Computed values

We ran r2SCAN+D3(BJ) on a neutral Li interstitial in LiGe2N3 [Cmc21] (36-atom cell, from the pure elements) (remark: doubtful: it includes the strain energy of another functional's geometry) and found that its defect formation energy is 2.19 eV.

When a neutral oxygen vacancy (site 1 of 4) in ordered Mg$_{0.75}$Zn$_{0.25}$O [Pmm2] (+0.75% equibiaxial strain in (010) ∥ {0001}_hex, supercell size: 32 atoms, pure elemental reservoirs) is calculated with MS2 (remark: doubtful: it includes the strain energy of another functional's geometry), the defect formation energy is 5.47 eV.

When neutral antisite copper on the aluminum sublattice (next to 8 Al, 1 Cu and 5 Ni) in Ni$_{2}$CuAl$_{3}$ [P4mm] (vs. pure elements, 24 atoms/cell) is calculated with DFT (PBEsol), the defect formation energy is 0.66 eV.

When a neutral C vacancy in Si3C [P-4m2] (32-atom cell, Si-rich) is calculated with BLYP (remark: doubtful: it includes the strain energy of another functional's geometry), the defect formation energy is 2.58 eV.

When neutral antisite tin on the platinum sublattice in SnPtTe$_{4}$ [P2/m] (vs. pure elements, 24 atoms/cell) is calculated with PBE+D3(BJ), the defect formation energy is 0.97 eV.

When a neutral hydrogen interstitial defect in ordered Ta$_{0.5}$Nb$_{0.5}$Ga$_{3}$ [C2/m] (vs. pure elements, 24 atoms/cell) is calculated with MACE-MPA-0 (machine-learned potential), the defect formation energy is 0.64 eV.

We ran PET-OMAD-S (machine-learned potential) on a neutral zirconium vacancy in Zr$_{2}$TaC [P6$_{3}$/mmc] (vs. pure elements, 32 atoms/cell) and found that its defect formation energy is 4.93 eV.

When a neutral cadmium vacancy (next to 1 S and 3 Te) in Cd$_{4}$ZnS$_{2}$Te$_{3}$ [Cm] (vs. pure elements, 30 atoms/cell) is calculated with MACE-MPA-0 (machine-learned potential), the defect formation energy is 1.83 eV.